DFT results

According to PBEsol, Fe2Co2BC (Pm, No. 6) (-3% [100] uniaxial strain) has a longest C–neighbour distance in the first coordination sphere of 1.920 angstrom and an average Poisson strain of 1.323 %.

According to r2SCAN, GeSi9C2 (Cm) (+3% biaxial strain in the (010) plane) has a longest C–neighbour distance in the first coordination sphere of 2.078 angstrom and a (010) out-of-plane strain of -1.503 %.

At the PBEsol level, K2La2SiC3O12 (Pm, No. 6) ((001) plane strained biaxially by +0.75%) shows a longest C–neighbour distance in the first coordination sphere of 1.307 angstrom and a (001) out-of-plane strain of -0.938 %.

According to PBEsol, NbMoCN (C2) (-2% biaxial strain in the (001) plane) has a longest C–neighbour distance in the first coordination sphere of 2.246 angstrom and a (001) out-of-plane strain of 1.363 %.

According to r2SCAN, Sn2C3Si3 (Cm, No. 8) (+0.75% [001] uniaxial strain) has a longest C–neighbour distance in the first coordination sphere of 2.248 angstrom and an average Poisson strain of -0.192 %.

According to r2SCAN, Ge3C (P2/m) (+2.4% biaxial strain in the (001) plane) has a longest C–neighbour distance in the first coordination sphere of 1.503 angstrom and a (001) out-of-plane strain of -1.460 %.

According to PBEsol, Ti5Mo2C3N4 (Imm2, No. 44) has a longest C–neighbour distance in the first coordination sphere of 2.194 angstrom.

According to r2SCAN, TaMo3CN (Cm, No. 8) ((001) plane strained biaxially by +0.75%) has a longest C–neighbour distance in the first coordination sphere of 2.172 angstrom and a (001) out-of-plane strain of -0.765 %.

At the PBE level, SnSi3CGe3 (Cm, No. 8) (+1.2% [001] uniaxial strain) shows a longest C–neighbour distance in the first coordination sphere of 1.927 angstrom and an average Poisson strain of -0.237 %.

According to PBEsol, Ta2WC3 (C2/m) (-1% biaxial strain in the (001) plane) has a longest C–neighbour distance in the first coordination sphere of 2.212 angstrom and a (001) out-of-plane strain of 0.795 %.

According to PBE, Sn2Si4C5Ge (Pm, No. 6) (-1% [100] uniaxial strain) has a longest C–neighbour distance in the first coordination sphere of 2.209 angstrom and an average Poisson strain of 0.181 %.

According to PBEsol, Ge2SiC (Pmm2, No. 25) (P = 12 GPa) has a longest C–neighbour distance in the first coordination sphere of 1.962 angstrom and a volume strain εV of -9.037 %.

At the PBEsol level, Ta2VC3 (Immm, No. 71) ((100) plane strained biaxially by +1.2%) shows a longest C–neighbour distance in the first coordination sphere of 2.226 angstrom and a (100) out-of-plane strain of -0.712 %.

At the LDA level, Si2CO6 (C2, No. 5) (P = 8 GPa) shows a longest C–neighbour distance in the first coordination sphere of 1.377 angstrom and a volume strain εV of -7.843 %.

According to PBEsol, Ge3Si2C3 (Pm, No. 6) ((100) plane strained biaxially by +2.4%) has a longest C–neighbour distance in the first coordination sphere of 2.063 angstrom and a (100) out-of-plane strain of -1.958 %.

According to rev-vdW-DF2, PbSiC2 (Pmm2, No. 25) (P = 0.5 GPa) has a longest C–neighbour distance in the first coordination sphere of 1.507 angstrom and a volume strain εV of -1.002 %.

At the PBE level, Al8C3Si3 (Cm) (+1% biaxial strain in the (001) plane) shows a longest C–neighbour distance in the first coordination sphere of 2.176 angstrom and a (001) out-of-plane strain of -0.621 %.

At the PBE level, SnSi2CGe2 (Imm2) (-1.2% biaxial strain in the (010) plane) shows a longest C–neighbour distance in the first coordination sphere of 1.890 angstrom and a (010) out-of-plane strain of 0.564 %.

According to PBE, Hf2Ti3B2C3 (Cm, No. 8) ((010) plane strained biaxially by -0.5%) has a longest C–neighbour distance in the first coordination sphere of 2.326 angstrom and a (010) out-of-plane strain of 0.207 %.

At the PBEsol level, Ti4CN3 (Pmmm) (at 6 GPa) shows a longest C–neighbour distance in the first coordination sphere of 2.114 angstrom and a volume strain εV of -1.950 %.

At the r2SCAN level, TaNb2W3C5 (Cm, No. 8) ((010) plane strained biaxially by -1%) shows a longest C–neighbour distance in the first coordination sphere of 2.257 angstrom and a (010) out-of-plane strain of 0.682 %.

At the PBE level, SnSi5C6 (Cm, No. 8) (+1.5% [001] uniaxial strain) shows a longest C–neighbour distance in the first coordination sphere of 2.165 angstrom and an average Poisson strain of -0.139 %.

At the PBEsol level, GeSi6C (Pm, No. 6) ((010) plane strained biaxially by +2%) shows a longest C–neighbour distance in the first coordination sphere of 2.117 angstrom and a (010) out-of-plane strain of -1.355 %.

At the PBE level, CsB2C6 (Amm2, No. 38) shows a longest C–neighbour distance in the first coordination sphere of 1.538 angstrom.